compound	case	theory	ionization potential (IP) [eV]
BC15	sheet, close pair	DFT-PBE	5.20